r²SCAN gives PbMg₄SeTe₄ [I4/mmm, no. 139] (remark: without LO-TO splitting) an ω_max(Γ) of 215 1/cm.
PET-MAD-S 1.6+D3(BJ) (machine-learned potential) gives SrCdNBr [R3̄m, no. 166] (remark: without LO-TO splitting) an ω_max(Γ) of 450 1/cm.
r²SCAN predicts that Sr2Ag2SeTeF2 [P4mm] (remark: without LO-TO splitting) has an ω_max(Γ) of 275 1/cm.
LDA predicts that Cu₂Si [Fm3̄m, no. 225] (remark: without LO-TO splitting) has an ω_max(Γ) of 347 1/cm.
r²SCAN predicts that chalcopyrite magnesium silicon phosphide [I4̄2d, no. 122] (+1% axial strain in the [100] direction) (remark: without LO-TO splitting) has an ω_max(Γ) of 482 1/cm.
r²SCAN gives Ga2AsSb [Pmm2] (remark: without LO-TO splitting) an ω_max(Γ) of 258 1/cm.
r²SCAN predicts that Hg₂Zn₄S₃Se₃ [P3m1, no. 156] (remark: without LO-TO splitting) has an ω_max(Γ) of 331 1/cm.
GGA-PBEsol predicts that CuInSiS₄ [I4̄, no. 82] (at the lattice parameters of CuInSiSe₄) (remark: without LO-TO splitting) has an ω_max(Γ) of 462 1/cm.
PET-OMat-S (machine-learned potential) predicts that B₅As₂Sb₃ [Imm2, no. 44] (remark: without LO-TO splitting) has an ω_max(Γ) of 649 1/cm.
r²SCAN gives K₂GeBr₄ [C2/m, no. 12] (remark: without LO-TO splitting) an ω_max(Γ) of 149 1/cm.
GGA-PBEsol gives YAlO₂S [P4mm, no. 99] (remark: without LO-TO splitting) an ω_max(Γ) of 639 1/cm.
GGA-PBEsol gives Ba₂ZnSeO₆ [Fm3̄m, no. 225] (remark: without LO-TO splitting) an ω_max(Γ) of 621 1/cm.